Computed values

Task: estimate the r2SCAN+rVV10 result for chalcopyrite CuGaS2 in I-42d.
Answer: shear modulus of elasticity 39 GPa and modulus of elasticity in tension 102 GPa

Task: estimate the r2SCAN+U result for RbCoCrF6 in C2/m, no. 12.
Answer: shear modulus of elasticity 29 GPa and modulus of elasticity in tension 74 GPa

Q: What does r2SCAN+rVV10 give for CuBS2 in I-42d?
A: The shear modulus of elasticity is 70 GPa and the modulus of elasticity in tension is 177 GPa.

Q: What does r2SCAN+rVV10 give for NdMgAsO in P4/nmm, no. 129?
A: The shear modulus of elasticity is 41 GPa and the modulus of elasticity in tension is 103 GPa.

Q: What does r²SCAN give for HfP2S6 in Fdd2?
A: The shear modulus of elasticity is 6 GPa and the modulus of elasticity in tension is 15 GPa.

Q: What does r2SCAN+rVV10 give for ordered Sr0.8Ca0.2Cl2 in I4/m, no. 87?
A: The shear modulus of elasticity is 15 GPa and the modulus of elasticity in tension is 40 GPa.

Task: estimate the r2SCAN+U result for Na3FeO3 in P21/c, no. 14.
Answer: shear modulus of elasticity 33 GPa and modulus of elasticity in tension 85 GPa

Task: estimate the r²SCAN result for Al8SiO14 in Pmc21, no. 26.
Answer: shear modulus of elasticity 74 GPa and modulus of elasticity in tension 184 GPa

Task: estimate the r²SCAN result for MgZnSi in P63/mmc.
Answer: shear modulus of elasticity 32.2 GPa and modulus of elasticity in tension 83 GPa

Q: What does r²SCAN give for LaAu in Pm-3m?
A: The shear modulus of elasticity is 20 GPa and the modulus of elasticity in tension is 55 GPa.

Task: estimate the r²SCAN result for WPt2 in Immm.
Answer: shear modulus of elasticity 149 GPa and modulus of elasticity in tension 386 GPa

Q: What does r²SCAN give for BaLu2S4 in Pnma, no. 62?
A: The shear modulus of elasticity is 39 GPa and the modulus of elasticity in tension is 98.2 GPa.